Simulation summary

1. monoclinic BaMnSe₃ (C2/c, #15): r²SCAN maximum magnon velocity v_max 14 km s⁻¹